Simulation summary

1. cubic Y2O3 (space group Ia-3), W on Y's site, on the 8a site with 6 O neighbours at a mean 2.28 Å: HSE06 (remark: spin-orbit coupling matters here, and is left out; less sure for a partly filled d or f shell; a charge may not be stable; the carriers may be the host's own; the host's gap may be too narrow) (0/-1) level relative to the valence band maximum 5.55 eV, (0/-1) level's depth below the conduction band minimum 0.11 eV
2. ZrO2 (space group P42/nmc), vanadium substituting for Zr: HSE06 (remark: less sure for a partly filled d or f shell; a charge may not be stable; the host's gap may be too narrow; this method missed its lab check) (+1/0) level relative to the valence band maximum 2.71 eV, (+1/0) level's depth below the conduction band minimum 3.03 eV, (0/-1) level relative to the valence band maximum 2.89 eV, (0/-1) level's depth below the conduction band minimum 2.85 eV
3. freestanding 2H-phase WSe2 monolayer with one W atom replaced by Re under 2% in-plane biaxial tension: HSE06 (remark: such values missed their lab check) (+1/0) level relative to the valence band maximum 1.08 eV, (+1/0) level's depth below the conduction band minimum 0.71 eV, vacuum-referenced (+1/0) charge transition level -4.48 eV, (0/-1) level relative to the valence band maximum 1.88 eV, (0/-1) level's depth below the conduction band minimum -0.09 eV, vacuum-referenced (0/-1) charge transition level -3.68 eV
4. InGaZnO4 (space group P2/m), Ga self-interstitial (Ga_i), cation-ordered structure, total magnetic moment 0 μB for q = +3 and 1 μB for q = +2, metastable configuration at q = +3: HISS (remark: the same atoms are lower as another defect; one charge is never the lowest (negative U); this method missed its lab check) (+3/+2) level relative to the valence band maximum 3.35 eV, (+3/+2) level's depth below the conduction band minimum 0.69 eV
5. monoclinic HfO2 (space group P21/c), C substituting for Hf (CHf): G0W0@r2SCAN + r2SCAN relaxation energies (remark: the host's gap may be too narrow; the carriers probably lie mostly on the host's atoms; not converged with the cell's size; not checked against measurements) (0/-2) level relative to the valence band maximum 4.46 eV
6. additional Cu atom in organosilicate glass (SiCOH) with a 25% fraction of CH2 bridging groups, ensemble mean over amorphous models, lowest-energy site in each: r²SCAN (remark: not checked against measurements; the glass is a bond-switching model) (+1/-1) level relative to the valence band maximum 3.13 eV
7. tungstenite (WS2) (space group P63/mmc), Bi substituting for W (BiW): G0W0@r2SCAN + r2SCAN+rVV10 relaxation energies (remark: not converged with the cell's size; spin-orbit coupling matters here, and is left out; a lower state may be missing; not checked against measurements) (0/-1) level relative to the valence band maximum 0.39 eV
8. oxygen interstitial (O_i) in amorphous In-Ga oxide with In:Ga = 3:1, site that at defect charge 0 hosts a peroxo group, with two O–In bonds of 2.23 and 2.24 Å from one O and two of 2.07 and 2.17 Å from the other: HSE06 (remark: a learned potential made the glass; not checked against measurements, and a related check on crystals missed; one site in one model) (0/-2) level relative to the valence band maximum 1.61 eV
9. amorphous Al2O3 with one added Co atom, ensemble mean over amorphous models, lowest-energy site in each: PBEsol on r2SCAN geometries (remark: not checked against measurements; a learned potential made the glass; this method may prefer other sites) (+1/0) level relative to the valence band maximum 3.05 eV, (0/-1) level relative to the valence band maximum 3.21 eV
10. interstitial Ru atom in a-SiC:H with 42% H, ensemble mean over amorphous models, lowest-energy site in each: r2SCAN+rVV10 on r2SCAN geometries (remark: not checked against measurements; the glass is a bond-switching model) (+1/0) level relative to the valence band maximum 0.06 eV, (0/-1) level relative to the valence band maximum 2.18 eV
11. hexagonal La2O3 (space group P-3m1), Ta substituting for La (TaLa): DD-RSH-CAM (remark: spin-orbit coupling matters here, and is left out; less sure for a partly filled d or f shell; r2SCAN misplaces the host's 4f levels; a charge may not be stable; the host's gap may be too wide) (-2/-3) level relative to the valence band maximum 5.46 eV, (-2/-3) level's depth below the conduction band minimum 0.82 eV, (-3/-4) level relative to the valence band maximum 5.57 eV, (-3/-4) level's depth below the conduction band minimum 0.71 eV
12. vacancy on an inner site of N in free-standing monolayer MoSi2N4: HSE06 (remark: such values missed their lab check) (+1/0) level relative to the valence band maximum 0.85 eV, (+1/0) level's depth below the conduction band minimum 1.44 eV, vacuum-referenced (+1/0) charge transition level -4.95 eV, (0/-1) level relative to the valence band maximum 1.65 eV, (0/-1) level's depth below the conduction band minimum 0.63 eV, vacuum-referenced (0/-1) charge transition level -4.14 eV